First-principles data

According to LDA, InAu4Y in #65 (with the lattice vectors of YZn4In) has a computed band gap of 0.0 eV.